AgAl5 [C2/m] by MACE-MPA-0 (machine-learned potential) → incompressibility 82 GPa
Au3CuSn4 [C2/m] by PET-OMAD-S (machine-learned potential) → incompressibility 85 GPa
ScInAl2O6 [R3] by SevenNet-l3i5 (machine-learned potential) → incompressibility 193 GPa
Ru4Rh2CoNiAl8 [Cmmm] by PET-OMat-S (machine-learned potential) → incompressibility 183 GPa
InSbSeTe2 [R3m] by PBE+D3(BJ) → incompressibility 37 GPa
In3GaTeSe3 [P3m1] by PBE+D3(BJ) → incompressibility 27 GPa
Mg10CdPb [P-62m] by MACE-MPA-0 (machine-learned potential) → incompressibility 37 GPa
PtPdSi2 [Pmc21] by PET-OMAD-S (machine-learned potential) → incompressibility 171 GPa
W2Mo5 [R-3m] by PET-MAD-S 1.6 (machine-learned potential) → incompressibility 195 GPa
LiCuS [P42/mmc] by PET-OMat-S (machine-learned potential) → incompressibility 70 GPa
GaB3Sb3P [R3m] by GGA-PBEsol → incompressibility 96 GPa
ZrTiN [Pmn21] by DFT-LDA → incompressibility 211 GPa
Sc8AlInN10 [P2/m] by DFT-LDA → incompressibility 227 GPa
SrAgNiAs2 [I-4m2] by PET-OMat-S (machine-learned potential) → incompressibility 69 GPa
Yb4SeS3 [Pm-3m] by PET-OMat-S (machine-learned potential) → incompressibility 86 GPa
Ag2AlF5 [P4/mmm] by GGA-PBE (remark: doubtful: the cell is unstable against strain in DFT) → incompressibility 46 GPa
TiSnF8 [Cmmm] by PET-MAD-S 1.6+D3(BJ) (machine-learned potential) → incompressibility 51 GPa
CoAgAs2 [P-3m1] by GGA-PBE → incompressibility 96 GPa
Al6AsP2Sb3 [P31m] by r²SCAN → incompressibility 67 GPa
CdMgSe2 [Pmc21] by GGA-PBEsol → incompressibility 50 GPa
Rb2NaAgTi2O6 [C2] by GGA-PBEsol → incompressibility 69 GPa
Mg3Zn2CdS3Se3 [P31m] by r2SCAN+D3(BJ)-ATM → incompressibility 61 GPa
Fe2Ni3 [C2/m] by EAM (force field) → incompressibility 240 GPa
Cu3Zn2 [Immm] by PET-OMat-S (machine-learned potential) → incompressibility 118 GPa
SnPbSi4Ge6 [C222] by GFN1-xTB (tight binding) → incompressibility 69 GPa
Hf2ZrW3N6 [P-6] by PET-OMat-S (machine-learned potential) → incompressibility 278 GPa
AlGaNP [Pmn21] by MACE-MPA-0 (machine-learned potential) → incompressibility 87 GPa
Ti3Hf2C2N3 [Cm] by MACE-MPA-0 (machine-learned potential) → incompressibility 266 GPa
MoCoB [P-62m] by MACE-MPA-0 (machine-learned potential) → incompressibility 337 GPa
Co2PtNi9 [P-3m1] by EAM (force field) → incompressibility 191 GPa
GdYSb2 [R-3m] by PET-OMat-S (machine-learned potential) → incompressibility 55 GPa
Al4SbAs3 [P-43m] by PET-MAD-S 1.6 (machine-learned potential) → incompressibility 62 GPa